Calculated properties

Formula  Symmetry  Case  Method  Remark  Highest phonon wavenumber at q = 0 (without LO–TO splitting) [cm^-1]
titanium tantalum tungsten nitride (TiTa2WN4)  No. 156  -  PET-OMAD-S (machine-learned potential)  without LO-TO splitting  615
Cd2SnGeP4  No. 82  +1.2% biaxial strain in the (100) plane  DFT-PBEsol  without LO-TO splitting  355
HfTiN2S  I4mm  +1% biaxial strain in the (001) plane  DFT (r2SCAN)  without LO-TO splitting  660
Fe2O5  C2/m  -  DFT (r2SCAN)  not the ground state; doubtful; without LO-TO splitting  724